{"compound": "Si", "system": "substitutional Zn neighboring the F interstitial (Zn_{Si}–F_{i}), charge -1, atom: F with 1 Si at 1.63 Å and 1 Zn at 2.06 Å, part of the defect", "method": "HSE06 ΔSCF on r2SCAN geometries", "remark": "such values missed their lab check, which had only other elements; one k-point can split like atoms by about 0.3 eV", "core-level F 1s binding-energy shift (relative to interstitial F at charge +1) [eV]": -2.36}
{"compound": "bare RuAl(110)", "system": "C atom (bonded to 2 H and C, and to Ru of the surface) of intact adsorbed C2H4, coverage 1.00 per nm²", "method": "r2SCAN on r2SCAN+rVV10 geometries", "Bader charge of C (ground state) [e]": -0.15, "Bader charge of C (with the core hole, counting its charge) [e]": -1.17, "adsorbate's gain of Bader electrons with the core hole (which overstates the charge transfer)": 0.76}
{"compound": "second transition state in the aqueous cleavage of the B-O bond of B(OH)2-OSi(OH)3 (a cluster model of borosilicate glass) by HF2⁻ with NH4⁺", "system": "3 further explicit waters, etchant at 1 mol/L, its parts already together, associative path; at this point: 2 H transfers", "method": "B3LYP-D4/C-PCM", "B-O distance (bond to the leaving group) [Å]": 1.557, "magnitude of the imaginary frequency [cm-1]": 551}
{"compound": "an interstitial N2 molecule in amorphous InGaZnO4 (cooled at 3 K/ps)", "system": "Fermi level at the conduction band minimum, against N2 gas", "method": "DD-PBE0", "remark": "a learned potential made the glass; not checked against measurements; without dispersion", "standard deviation over sites beside voids of the formation energy (charge 0) [eV]": 0.25}